Computed values

Within PBEsol, cubic ordered Mg$_{0.25}$Zn$_{0.75}$O (P$\bar{4}$3m, no. 215) (-3% uniaxial strain along [001]) is found to have an average volume per atom of 11.7 Å^3/atom.
tetragonal RbMgH$_{2}$F (P4/mmm, no. 123) (+0.75% uniaxial strain along [110]) was studied in r2SCAN+D4+SOC, where its average volume per atom equals 13.6 Å^3/atom.
Within MACE-MPA-0 (machine-learned potential), W3N2 (R-3c) (remark: doubtful: it relaxed to a cell whose proportions differ from the given one's by over 8%) is found to have an average volume per atom of 11.3 Å^3/atom.
Within r²SCAN, monoclinic Mg$_{2}$Si$_{2}$PSbAs$_{2}$ (C2, no. 5) (-1.5% biaxial strain in the (001) plane) is found to have an average volume per atom of 23.8 Å^3/atom.
tetragonal Sc$_{2}$AlN$_{3}$ (I4/mmm, no. 139) was studied in r²SCAN, where its average volume per atom equals 10.5 Å^3/atom.
rhombohedral GeSb$_{2}$Te$_{4}$ (GST-124) (R3m, no. 160) (+2% biaxial strain in the (0001) plane) was studied in rev-vdW-DF2, where its average volume per atom equals 32.4 Å^3/atom.
trigonal MgLaPt$_{2}$Al$_{2}$ (P$\bar{3}$m1, no. 164) was studied in rev-vdW-DF2, where its average volume per atom equals 19.9 Å^3/atom.
tetragonal Fe$_{2}$Co (I4/mmm, no. 139) (at 16 GPa) was studied in HISS, where its average volume per atom equals 11.0 Å^3/atom.